{"formula": "trigonal BeRe2B3", "sg": "P3m1", "xc": "DFT (r2SCAN)", "V/N [Å³ per atom]": 9.5}
{"formula": "TaWO5", "sg": "C2/c", "xc": "r2SCAN+U", "V/N [Å³ per atom]": 12.2}